| Formula | Symmetry | Case | Method | Remark | Result |
|---|---|---|---|---|---|
| Langmuir–Hinshelwood step acac(a) + H2O(a) → Hacac(a) + OH(a) over Rh(100) | - | Hacac: acetylacetone (enol), acac: acetylacetonate | optB88-vdW//rev-vdW-DF2 | not checked against measurements | ΔE_rxn (species adsorbed separately) -0.33 eV |
| wurtzite GaN | - | Na interstitial defect, direction-averaged, defect charge +1, carrier-phonon scattering not included | r²SCAN + T-matrix and Boltzmann transport | this method missed its lab check on dopants that give free carriers; the defect's scattering is probably a little low | lattice thermal conductivity κL (300 K, 1e17 defects/cm³) 240 W/m·K; κph (T = 300 K, n_def = 1 × 10¹⁸ cm⁻³) 237 W/m·K; lattice thermal conductivity κl (300 K, 1e19 defects/cm³) 214 W/m·K; κL at 300 K with 1 × 10²⁰ defects/cm³ 144 W/m·K; κL at 300 K with 1 × 10²¹ defects/cm³ 70.4 W/m·K |
| α-quartz SiO2 | P3221 | Ga on Si's site next to interstitial Na, charge 0, atom: O with 1 Si at 1.59 Å, 1 Ga at 1.85 Å and 1 Na at 2.16 Å, 1.8 Å from the defect | HSE06 ΔSCF on r²SCAN geometries | such values missed their lab check | O 1s binding energy shift with respect to the pristine bulk -1.06 eV |
| cubic In2O3 | - | vanadium at the In position, charge +1, spin 1/2, on the In site with 6 O at a mean 2.19 Å, about C2 symmetry, nucleus: In with 6 O at 2.13 to 2.26 Å, 3.35 Å from the atom with the most spin, mean of 2 alike | HSE06 hybrid DFT | the isotropic part lacks core polarization | isotropic part of the ¹¹⁵In hyperfine interaction 101 MHz; anisotropic ¹¹⁵In hyperfine interaction constant b (A∥ = a + 2b) 2.76 MHz |